{"compound": "InSiTe₃", "space_group": "P3̄1m, No. 162", "method": "derived from HSE06, and from the study of doping limits (r2SCAN+rVV10, against HSE06's band edges)", "span between the two doping limits [eV]": 1.43}
{"compound": "BaGe2O5", "space_group": "Cmce", "method": "derived from HSE06, and from the study of doping limits (r2SCAN+rVV10, against HSE06's band edges)", "span between the two doping limits [eV]": 2.99}